* Li2SbAsS4 (space group Imma, no. 74): r²SCAN hole effective mass along the c axis 0.75 m_0, hole effective mass along [010] 1.1 m_0, hole eff. mass (a direction) 1.6 m_0
* SmTbN2 (space group R-3m): r²SCAN mh* (ab plane) 0.45 m_0, hole effective mass along the c axis 0.47 m_0
* UAg2Cs2S4 (space group C2/m, no. 12): r2SCAN+rVV10 hole effective mass along [010] 0.99 m_0, mh* (2° from a) 8.2 m_0
* inverse trirutile Mn2TeO6 (space group P42/mnm, no. 136): r2SCAN+U mh* (ab plane) 3.2 m_0, hole effective mass along the c axis 22 m_0
* Ge2SiAs3 (space group C2/m, no. 12): r2SCAN+rVV10 mh* (4° from a) 0.19 m_0, hole effective mass along [010] 0.59 m_0, hole effective mass at 4° from the normal to the ab plane 3.9 m_0
* CuCoF4 (space group I4/mcm): r2SCAN+U mh* (ab plane) 18 m_0, hole effective mass along the c axis 17 m_0
* CeBr3Cl (space group C2/m, no. 12): r2SCAN+rVV10 hole effective mass along [010] 1.8 m_0, mh* at 8° from [10−1] 2.4 m_0, mh* at 17° from [101] 5.4 m_0
* Na5OI2Br (space group Immm, no. 71): r2SCAN+rVV10 hole eff. mass (a direction) 2.6 m_0, hole effective mass along the c axis 23 m_0, hole effective mass along [010] 36 m_0